DFT results

formula; space group; system; method; remark; result
K2AuBr3Cl; Amm2; -; HSEsol; doubtful: a missing or small moment may come from starting with too little spin, or none; density of states within about 0.4 eV of the Fermi level 0.279 states/eV per atom
RuRhPt4Al6; I4/mmm; -; LDA; -; density of states within about 0.4 eV of the Fermi level 0.285 states/eV per atom
AlRh₂Si₂; C2/m, monoclinic; -; PBEsol; -; density of states within about 0.4 eV of the Fermi level 0.249 states/eV per atom
Y2SbTe; C2/m; -; GAM; -; density of states within about 0.4 eV of the Fermi level 0.421 states/eV per atom
PbZnAsSb; Cc, monoclinic; -; r2SCAN+rVV10; -; density of states within about 0.4 eV of the Fermi level 0.111 states/eV per atom
IrNb₅; P2/m, monoclinic; -; optB88-vdW; -; density of states within about 0.4 eV of the Fermi level 0.797 states/eV per atom
AgLiZr₄; P4/mmm, tetragonal; -; WC; -; density of states within about 0.4 eV of the Fermi level 0.883 states/eV per atom
In₆Au₂PtPd₃; Immm, orthorhombic; -; r²SCAN; -; "density of states within about 0.4 eV of the Fermi level 0.273 states/eV per atom; highest zone-centre vibration of the computed cell 156.8 cm⁻¹; energy of mixing from PdPtIn2 and PdAuIn2 in the Fm-3m structure -5.807 meV/atom"
Ca2ZnNi2; C2/m; -; HSE06; -; density of states within about 0.4 eV of the Fermi level 0.370 states/eV per atom
In₇N₃Sb₄; R3, rhombohedral; P = 2 GPa; r²SCAN; -; density of states within about 0.4 eV of the Fermi level 0.200 states/eV per atom
Y2PdPtAu2Ag2; C222; -; HISS; -; "density of states within about 0.4 eV of the Fermi level 0.320 states/eV per atom; highest zone-centre vibration of the computed cell 201.3 cm⁻¹"
Ir₇NiTa₄; C2/m, monoclinic; biaxial ε∥ = +2%, (001) plane; PBEsol; -; "density of states within about 0.4 eV of the Fermi level 0.603 states/eV per atom; energy relative to the unstrained cell 17.76 meV/atom; mean in-plane stress, positive in tension 9.309 GPa"
Hf4S3Se2Te3; P3m1; -; SCAN; -; density of states within about 0.4 eV of the Fermi level 0.338 states/eV per atom
Al; R3̄m, rhombohedral; -; BEEF-vdW; -; density of states within about 0.4 eV of the Fermi level 0.227 states/eV per atom
PbAu₂Sb₂; C2/m, monoclinic; -; PBEsol; -; "density of states within about 0.4 eV of the Fermi level 0.502 states/eV per atom; highest zone-centre vibration of the computed cell 127.6 cm⁻¹"
Rh₂Mn₂Ca₂AsP₃; C2, monoclinic; -; PBEsol; doubtful: it relaxed to a cell whose proportions differ from the given one's by over 8%; "density of states within about 0.4 eV of the Fermi level 0.529 states/eV per atom; shear modulus (Hill average) 77.27 GPa; Young's modulus (Hill average) 187.8 GPa; highest zone-centre vibration of the computed cell 430.1 cm⁻¹; energy of mixing from CaMnRhP2 and CaMnRhAs2 in the I-4m2 structure 2.411 meV/atom; Poisson's ratio (Hill average) 0.215"
Al₆Cu₂PtRu₃; I4mm, tetragonal; -; LAK; -; density of states within about 0.4 eV of the Fermi level 0.267 states/eV per atom
AlB2-type ScB₂; -; -; LDA (VWN); -; density of states within about 0.4 eV of the Fermi level 0.305 states/eV per atom
SnAu; Fm3̄m, cubic; -; BEEF-vdW; doubtful; density of states within about 0.4 eV of the Fermi level 0.541 states/eV per atom
Zr2TaIr; Cmmm; -; HSE06; -; "density of states within about 0.4 eV of the Fermi level 0.641 states/eV per atom; highest zone-centre vibration of the computed cell 219.1 cm⁻¹"
Zn₄Au₄Y₂CaSr; C2/m, monoclinic; biaxial ε∥ = +1.2%, (001) plane; r²SCAN; doubtful: the average over energy may be far from the value at the Fermi level itself, and can even change the other way; density of states within about 0.4 eV of the Fermi level 0.584 states/eV per atom
AuLiAg₆Pt₄; I4/mmm, tetragonal; -; AM05; doubtful; density of states within about 0.4 eV of the Fermi level 0.479 states/eV per atom
D022 Al₃Nb; -; -; BLYP; -; density of states within about 0.4 eV of the Fermi level 0.176 states/eV per atom
Fe₄LaCa₃C₄; I4mm, tetragonal; -; r2SCAN+SOC; -; density of states within about 0.4 eV of the Fermi level 0.706 states/eV per atom
InCdSr; Imm2, orthorhombic; -; vdW-DF-cx; -; density of states within about 0.4 eV of the Fermi level 0.433 states/eV per atom
Zn₃CdMg₂Te₆; P3m1, trigonal; -; r2SCAN+rVV10; -; density of states within about 0.4 eV of the Fermi level 0.331 states/eV per atom
Sn₃CuBa; I4mm, tetragonal; -; r²SCAN; -; density of states within about 0.4 eV of the Fermi level 0.268 states/eV per atom
PbSnCd₂Sb₄; I4̄, tetragonal; -; revTPSS; -; density of states within about 0.4 eV of the Fermi level 0.138 states/eV per atom
CuPt₃Ca₂; R3̄m, rhombohedral; -; vdW-DF3-opt2; -; density of states within about 0.4 eV of the Fermi level 0.492 states/eV per atom
InCu₂Rh; Cmmm, orthorhombic; -; r²SCAN; -; density of states within about 0.4 eV of the Fermi level 0.272 states/eV per atom
GaAlCu₄S₆; Cm, monoclinic; biaxial ε∥ = -1.2%, (001) plane; r²SCAN; -; "density of states within about 0.4 eV of the Fermi level 0.504 states/eV per atom; energy relative to the unstrained cell 2.603 meV/atom; mean in-plane stress, positive in tension -1.907 GPa"
In₅Mg₃Ni₄; P4̄3m, cubic; -; HISS; -; density of states within about 0.4 eV of the Fermi level 0.393 states/eV per atom